First-principles data

hexagonal Sr$_{4}$Y$_{6}$Si$_{6}$O$_{25}$(0001) (P$\bar{6}$) by r2SCAN -> surface energy γ 0.8 J/m2
rhombohedral Sc$_{2}$MgC (R$\bar{3}$m) by r2SCAN -> mean atomic volume 19 A^3/atom
rhombohedral LaLuO$_{3}$ (lanthanum lutetium oxide) (R$\bar{3}$), nonmagnetic calculation by HSE06 -> computed minimum direct energy gap 4.76 eV, density 7.47 g cm⁻³ [experiment: LaLuO3 (perovskite, Pnma): optical gap = 5.6 eV]
monoclinic NaPtAsS$_{2}$ (P2$_{1}$) by r²SCAN+rVV10 -> density 5.52 g cm⁻³, signed distance to the hull of all other phases (positive above) 6 meV/atom, cohesive energy 4.03 eV/atom
rhombohedral LaSc$_{2}$O$_{4}$ (R$\bar{3}$m) by r2SCAN -> net spin moment 0.0 Bohr magnetons per atom
cubic BaCuSi (P2$_{1}$3) by PBEsol -> net spin moment 0.0 Bohr magnetons per atom
cubic Al$_{2}$Mo$_{3}$O$_{12}$ (aluminum molybdate) (Ia$\bar{3}$d) by r²SCAN+U+rVV10 -> mean atomic volume 14 A^3/atom
hexagonal ZrPtGa (P$\bar{6}$2c) by r2SCAN -> formation energy per atom -1.1 eV/atom
hexagonal Pd2Ge (P-62m) by r2SCAN -> shear modulus of elasticity 44 GPa, Young modulus 122 GPa
monoclinic MgRhSn$_{2}$(110) (C2/m) by r2SCAN -> surface energy γ 0.8 J/m2
rhombohedral Sr$_{4}$Bi$_{2}$S$_{7}$ (R$\bar{3}$m) by HSE06+D3 -> computed minimum direct energy gap 1.68 eV, computed E$_{g}$ (with SOC) 1.05 eV, density 4.95 g cm⁻³, signed distance to the hull of all other phases (positive above) 47 meV/atom
orthorhombic Y$_{2}$Pd (Pnma) by PBEsol -> bulk elastic modulus 67 GPa
triclinic In$_{8}$Ga$_{24}$O$_{47}$Te (P1) by HSE06 -> mean atomic volume 12 A^3/atom
BiTe2 (P-3m1) by r2SCAN -> formation energy per atom -0.1 eV/atom
monoclinic AuTaNb$_{2}$O$_{8}$ (C2/c) by r2SCAN -> bulk elastic modulus 50 GPa
tetragonal ordered Mg$_{0.5}$Cd$_{0.5}$Te (P$\bar{4}$m2) by r2SCAN -> formation energy per atom -0.8 eV/atom
tetragonal ZnBeS$_{2}$ (P4$_{1}$2$_{1}$2) by a fit to the RPA's screening (on r²SCAN's bands) -> screening wavenumber 1.29 Å⁻¹
orthorhombic Th$_{2}$CmO$_{6}$ (Immm) by r2SCAN -> bulk elastic modulus 187 GPa
tetragonal CaScMg$_{7}$Sn (P4/nmm) by r2SCAN -> shear modulus of elasticity 15 GPa, Young modulus 38 GPa
tetragonal MgIr$_{2}$O$_{6}$(100) (P4$_{2}$/mnm) by r2SCAN -> surface energy γ 1.8 J/m2
monoclinic Ba$_{2}$Ir$_{3}$O$_{10}$(100) (C2/m) by BEEF-vdW, on RPBE's structures -> O adsorption energy (BEEF-vdW) 2.41 eV, BEEF-vdW-computed energy of adsorption for OOH 3.84 eV, difference in adsorption energies (O minus OOH) at the BEEF-vdW level -1.43 eV
Sc2GaAlS6 (R3m) by HSE06+D3 -> net spin moment 0.0 Bohr magnetons per atom
ScGeCl (P4/nmm) by a learned potential, on slabs that it relaxed and DFT didn't -> weighted surface energy ⟨γ⟩ from the Wulff construction (slabs optimised with an ML potential, not with DFT) 0.56 J/m2, relative area of the predominant {hkl} family on the equilibrium crystal shape (ECS), from MLIP-optimized slabs without DFT reoptimization 54 %, flatness of the equilibrium crystal shape from slabs relaxed with a machine-learning potential rather than DFT 2.65, elongation of the Wulff construction from slabs optimized with a machine learning interatomic potential but not with DFT 1, Wulff shape sphericity (MLIP-relaxed slabs, no DFT relaxation) 0.78
Nb16Al7C8P (P-6m2) by r2SCAN -> shear modulus of elasticity 111 GPa, Young modulus 277 GPa